Calculations on InMn2AgTe4 (space group I-42m) with r²SCAN+rVV10 yield a spacing between the uppermost valence band and the next one of like spin of 0.00 eV.
With r²SCAN+U, we obtain for Ca2MnPtO6 (space group C2/m) a spacing between the uppermost valence band and the next one of like spin of 0.03 eV.
Calculations on colquiriite-type NiCaLiF6 with r²SCAN+U yield a spacing between the uppermost valence band and the next one of like spin of 0.00 eV.
Calculations on calcium manganese oxide (space group Imma) with r²SCAN+U yield a spacing between the uppermost valence band and the next one of like spin of 0.11 eV.
With r²SCAN, we obtain for gadolinium sesquioxide (space group R-3c) a spacing between the uppermost valence band and the next one of like spin of 0.00 eV.
With r²SCAN+rVV10, we obtain for PuK6Br8 (space group R-3) a spacing between the uppermost valence band and the next one of like spin of 0.00 eV.
Calculations on WScO4 (space group Cmmm) with r²SCAN+U yield a spacing between the uppermost valence band and the next one of like spin of 0.00 eV.
Calculations on 6H-perovskite Os2ZnBa3O9 with r²SCAN yield a spacing between the uppermost valence band and the next one of like spin of 0.00 eV.
Calculations on Ce5NaS8 (space group I-4) with r²SCAN yield a spacing between the uppermost valence band and the next one of like spin of 0.00 eV and a splitting between the highest spin-up and highest spin-down valence states of 0.04 eV.
With r²SCAN+U, we obtain for CaCoS2O8 (space group C2/m) a spacing between the uppermost valence band and the next one of like spin of 0.08 eV.
With r²SCAN, we obtain for InHgF6 (space group P-1) a spacing between the uppermost valence band and the next one of like spin of 0.10 eV.
Calculations on TcKRbBr6 (space group P-31c) with r²SCAN+rVV10 yield a spacing between the uppermost valence band and the next one of like spin of 0.00 eV.
Calculations on Na2Cu2P2O7F2 (space group C2/c) with r²SCAN yield a spacing between the uppermost valence band and the next one of like spin of 0.03 eV.
With r²SCAN+rVV10, we obtain for Bi4Ba6O (space group P4/mnc) a spacing between the uppermost valence band and the next one of like spin of 0.00 eV.
With r²SCAN+U, we obtain for In2CrF6 (space group P-1) a spacing between the uppermost valence band and the next one of like spin of 0.74 eV.
Calculations on SnMn2Rb3Cl9 (space group P-3m1) with r²SCAN+U+rVV10 yield a spacing between the uppermost valence band and the next one of like spin of 1.21 eV.
Calculations on PuRb3Br7 (space group Cm) with r²SCAN+rVV10 yield a spacing between the uppermost valence band and the next one of like spin of 0.04 eV.
Calculations on SrNiCoF6 (space group P-31c) with r²SCAN+U yield a spacing between the uppermost valence band and the next one of like spin of 0.00 eV and a splitting between the highest spin-up and highest spin-down valence states of 0.73 eV.
With r²SCAN+U, we obtain for Mn3O4 (space group I41/amd) a spacing between the uppermost valence band and the next one of like spin of 0.00 eV.
With r²SCAN, we obtain for W2Gd2O9 (space group Cmcm) a spacing between the uppermost valence band and the next one of like spin of 0.00 eV.
With r²SCAN+U, we obtain for K3PbMn2F9 (space group P-3m1) a spacing between the uppermost valence band and the next one of like spin of 0.11 eV.
With r²SCAN+rVV10, we obtain for Mn3K2Te4 (space group Ibam) a spacing between the uppermost valence band and the next one of like spin of 0.00 eV.
With r²SCAN+U, we obtain for MnMgF4 (space group P2_1/c) a spacing between the uppermost valence band and the next one of like spin of 0.00 eV.
With r²SCAN, we obtain for La4CmN5 (space group I4) a spacing between the uppermost valence band and the next one of like spin of 0.00 eV.